| Formula | Symmetry | Case | Functional | Remark | Result |
|---|---|---|---|---|---|
| Fe2P-type Mn$_{2}$P | - | - | r2SCAN meta-GGA | without LO-TO splitting | highest zone-center phonon 429 cm-1 |
| Li$_{2}$B$_{10}$H$_{10}$ | P6$_{4}$22 | electrons in the conduction band | HSE06 with spin–orbit coupling | - | Seebeck coefficient at 900 K (doping 1e+18 per cm³) -754 μV/K; Seebeck coefficient at 900 K (doping 1e+19 per cm³) -556 μV/K; Seebeck coefficient at 900 K (doping 1e+20 per cm³) -357 μV/K; Seebeck coefficient at 900 K (doping 1e+21 per cm³) -161 μV/K |
| rhombohedral AgBiSe$_{2}$ | - | electrons in the conduction band | r2SCAN with spin–orbit coupling | The undoped crystal's own electrons and holes change the coefficient by 10 μV/K or more up to 10¹⁸ per cm³ at 300 K, up to 10¹⁹ at 600 K and up to 10²⁰ at 900 K, and the second set's often at heavier doping and lower temperature too. Those values, of which some even have their sign reversed, hang on the gap, and on giving electrons and holes the same relaxation time. r2SCAN usually makes a gap too narrow. HSE06 gives these bands a gap of 0.38 eV | Seebeck coefficient at 900 K (doping 1e+18 per cm³) 115 μV/K; Seebeck coefficient at 900 K (doping 1e+19 per cm³) 74 μV/K; Seebeck coefficient at 900 K (doping 1e+20 per cm³) -147 μV/K; Seebeck coefficient at 900 K (doping 1e+21 per cm³) -115 μV/K |
| MgCuP | Pnma | electrons | r2SCAN with spin–orbit coupling | The undoped crystal's own electrons and holes change the coefficient by 10 μV/K or more up to 10¹⁸ per cm³ at 300 K, up to 10¹⁹ at 600 K and up to 10²⁰ at 900 K, and the second set's often at heavier doping and lower temperature too. Those values hang on the gap, and on giving electrons and holes the same relaxation time. r2SCAN usually makes a gap too narrow. HSE06 gives these bands a gap of 0.50 eV | Seebeck coefficient at 600 K (doping 1e+18 per cm³) -28 μV/K; Seebeck coefficient at 600 K (doping 1e+19 per cm³) -178 μV/K; Seebeck coefficient at 600 K (doping 1e+20 per cm³) -133 μV/K |
| Ag$_{2}$BeSnS$_{4}$ | I$\bar{4}$2m | - | r2SCAN meta-GGA | signs depend on the cell's orientation | ions' part of the Pockels coefficient (r41) -2.39 pm/V; ions' part of the Pockels coefficient (r63) -1.28 pm/V |
| RbBiF$_{6}$ | R$\bar{3}$ | electrons in the conduction band | r2SCAN with spin–orbit coupling | - | highest power factor over relaxation time (300 K) 4.1 ×10¹⁰ W/(m K² s); highest power factor over relaxation time (600 K) 9.9 ×10¹⁰ W/(m K² s); highest power factor over relaxation time (900 K) 14 ×10¹⁰ W/(m K² s) |
| Li2CaHfF8 | I-4 | holes | HSE06 with spin–orbit coupling | The holes are so heavy that they may hop rather than move in bands, which the calculation assumes | highest power factor over relaxation time (300 K) 16 ×10¹⁰ W/(m K² s); highest power factor over relaxation time (600 K) 15 ×10¹⁰ W/(m K² s); highest power factor over relaxation time (900 K) 13 ×10¹⁰ W/(m K² s) |
| Ag$_{3}$Bi$_{3}$TiSe$_{8}$ | R$\bar{3}$m | - | r2SCAN+rVV10 and r2SCAN | - | strongest infrared line 54 cm-1; strongest infrared line's intensity 4527 km/mol; total infrared intensity 11014 km/mol; highest polar longitudinal frequency 213 cm-1 |